Computed values

According to HSE06 with spin-orbit coupling, chalcopyrite magnesium silicon arsenide has a HSE06 spin splitting at the conduction band minimum of 0.000 meV, a CBM k-linear spin-splitting strength (HSE06+SOC) of 0.01 eV Å, a proportion of Rashba-type spin texture at the CB edge calculated with HSE06 of 0.00 %, a HSE06 VBM valley splitting of 0.000 meV and a difference between the minimum direct gap and the fundamental gap (HSE06+SOC) of 0.00 eV. At the r²SCAN level, cobalt aluminide (CoAl) in Imma, #74 shows a maximum on-site magnetic moment of 1.33 μB, a net magnetization of 0.57 T, a magnitude of the spin polarization at the Fermi level of 11 % and an energetic preference for ferromagnetism over the lowest-lying alternative ordering of 67 meV per magnetic atom. At the DD-RSH-CAM with spin-orbit coupling level, RbSr2NF2 in P-3m1 shows a calculated E_gap of 3.3 eV. At the r²SCAN level, iridium disulfide (IrS2) in P-1, #2 shows a calculated E_gap of 0.3 eV. In experiments on IrS2 (Pnma), the optical gap is 0.9 eV (298 K). At the NEVPT2 level, clinoenstatite (MgSiO3) in P21/c shows a Ni²⁺ ³T_2 absorption band energy of 1.05 eV, a position of the ³A_2(³F) → ³T_1(³F) band of Ni²⁺ of 1.78 eV and an energy of the ³T_1(³P) absorption band of Ni²⁺ of 3.38 eV. At the r²SCAN level, Ca4Ga4Al2O12(O2) in C2, #5 shows a depth of the in-gap state of the self-trapped hole of 2.90 eV and a hole self-trapping energy of 1.43 eV. At the r²SCAN level, cobalt mononitride (CoN) in P42/mnm, #136 shows a maximum on-site magnetic moment of 1.45 μB, a net magnetization of 0.00 T, a magnitude of the spin polarization at the Fermi level of 0.00 % and an energetic preference for ferromagnetism over the lowest-lying alternative ordering of -77 meV per magnetic atom. At the r²SCAN level, Ag4Si5O12 in I-4, #82 shows a mass per unit volume of 2.62 g/cc, an energy above the convex hull of competing phases of 87 meV atom⁻¹ and an E_coh per atom of 5.40 eV atom⁻¹.